Q: What does DD-PBE0 on HSE06 geometries give for an antimony atom occupying an aluminum lattice site (SbAl) in α-aluminum oxide (R$\bar{3}$c) (charge -1, spin 1/2, about C3 symmetry, nucleus: Al with 6 O at 1.88 to 2.00 Å, 3.17 Å from the atom with the most spin) (remark: the isotropic part lacks core polarization)?
A: The isotropic ²⁷Al hyperfine coupling a is -5.61 MHz and the axial ²⁷Al hyperfine coupling b (A∥ = a + 2b) is 1.77 MHz.

Task: estimate the PBEsol on HSE06 geometries result for Si on N's site in wurtzite AlN (P63mc) (charge +1, spin 1, about Cs symmetry, nucleus: Al with 3 N at 1.84 to 1.87 Å and 1 Si at 2.31 Å, 2.31 Å from the atom with the most spin, mean of 2 alike) (remark: the isotropic part lacks core polarization).
Answer: isotropic ²⁷Al hyperfine coupling a 30.7 MHz and axial ²⁷Al hyperfine coupling b (A∥ = a + 2b) 7.80 MHz